| Crystal | Case | Theory | Remark | Result |
|---|---|---|---|---|
| amorphous Ga-Zn oxide (Ga:Zn = 2:1) | O atom (bonded to 1 Ga and 2 Zn; 3.38 Å from the defect) at an O vacancy (charge +2; the missing O was bonded to 2 Ga and 1 Zn; nearest metals Zn at 2.6 Å, Ga at 2.9 Å, Ga at 3.0 Å, Ga at 3.1 Å and Ga at 3.2 Å) | r²SCAN | not checked against measurements; a learned potential made the glass; without the cell's charged background, about 0.2 eV higher per unit of positive charge; with the core hole its sign may differ | O 1s BE shift (initial state only) vs. mean O BE of the defect-free film -0.27 eV; initial-state O 1s core-level binding energy shift relative to the same atom in the defect-free structure 0.24 eV |
| Ge(SiH₃)(OH)₂-SiH₃ + HO₂⁻ reaction in aqueous solution (Ge–Si bond oxidation, SiGe cluster model) | stepwise oxidation mechanism, 2 additional explicit waters, etchant concentration 1 mol/L | ωB97M-V/SMD//B3LYP-D4 | this method missed its lab check; the change with temperature is unreliable; another path, with a much lower barrier, may be taken instead; ωB97M-V's barriers for Ge and SiGe are far above those from measured etch rates | Δ‡G at 80 °C (greatest increase from the reactants or any preceding local minimum) 44.5 kJ mol⁻¹; log₁₀(k_TST/s⁻¹) per bond (80 °C, [etchant] = 1 M) 6.3 |